Bi2Sc2In2S9 (space group P21/m) | the study of doping limits (r2SCAN+rVV10, against HSE06's band edges) | n-type doping limit below the conduction-band bottom: 0.57 eV
B3As2P (space group Cc) | the study of doping limits (r2SCAN, against HSE06's band edges) | n-type doping limit below the conduction-band bottom: -0.33 eV | p-type doping limit above the valence-band top: -0.93 eV